DFT results

W on Nb's site in amorphous Ni60Nb40, mean over sites / r²SCAN (remark: this method missed its lab check; a learned potential made the glass; only 2 sites gave a value; sites were chosen for an easy hop of the host's atom) / difference in vacancy-mediated diffusion activation energy from Nb self-diffusion, taken as barrier difference less vacancy binding energy: 0.61 eV
I in place of one Rh atom in the top plane of the Rh(110) surface, I relaxes off the site / RPBE on rescaled rev-vdW-DF2 geometries (remark: the same calculation in rev-vdW-DF2 missed its lab check on pure metals; metastable, as the impurity lies lower away from the site) / I-for-Rh substitutional energy with μ(I) = E(HI, gas) − ½E(H<sub>2</sub>, gas) and μ(Rh) = E(solid Rh) per atom: -0.97 eV / solute segregation energy (zero at the corresponding site 5.2 Å deep, negative where this site is more stable): -3.73 eV
pair of neutral Tc and Ta atoms in vacuum, lowest-energy electronic solution found / scalar-relativistic r2SCAN / ΔE from the lowest to the next-lowest electronic configuration found at R = 0.9 Å: 0.37 eV / ΔE from the lowest to the next-lowest electronic configuration found at R = 1 Å: 0.47 eV / ΔE from the lowest to the next-lowest electronic configuration found at R = 1.1 Å: 0.48 eV / ΔE from the lowest to the next-lowest electronic configuration found at R = 1.2 Å: 0.48 eV / ΔE from the lowest to the next-lowest electronic configuration found at R = 1.3 Å: 0.52 eV / ΔE from the lowest to the next-lowest electronic configuration found at R = 1.4 Å: 0.62 eV
platinum dialuminide in No. 225, Pt-Al divacancy / PBEsol (remark: not checked against measurements) / E<sub>bind</sub> (isolated defects minus complex) for Al vacancy and Pt vacancy: 0.35 eV
AlEt3 adsorbed on fluorinated wurtzite ZnO(10-10), with 11.9 F per nm², associative (non-dissociative) adsorption at 0.75 nm⁻² / r2SCAN+rVV10 (remark: not checked against measurements; counts from the monomer, though the vapour can be largely dimers; the surface is metastable, as it has a lower form; a bond of the surface opens) / energy of adsorption, negative when adsorption is favorable: -1.91 eV
a-InZnO (In:Zn = 1:5), O atom (bonded to 1 In and 3 Zn; 4.00 Å from the defect) at an O vacancy (charge +2; the missing O was bonded to 2 In and 2 Zn; nearest metals In at 1.8 Å, Zn at 2.2 Å, Zn at 2.5 Å, In at 2.9 Å and Zn at 3.2 Å) / HSE06 on r2SCAN geometries (remark: such values missed their lab check; a learned potential made the glass) / C_Q (e²qQ/h) of ¹⁷O: 1.23 MHz
dissociation of adsorbed AlH(CH<sub>3</sub>)<sub>2</sub> into adsorbed AlH(CH<sub>3</sub>) and CH<sub>3</sub> on the Al-terminated Al<sub>3</sub>Ti(110) surface / rev-vdW-DF2 (remark: this method puts whole depositions too far uphill) / ΔE of reaction with adsorbates at infinite separation: 0.04 eV
CH<sub>3</sub>C(CH)CH_ads on tungsten (110) / rev-vdW-DF2 / nearest surface W distance from adsorbate C: 2.15 Å / longest C–H bond in the adsorbed species: 1.14 Å / longest C-C bond length in the adsorbate: 1.50 Å